Simulation summary

1. NaTlO2 in I41/amd: DFT-PBEsol calculated energy gap 0.72 eV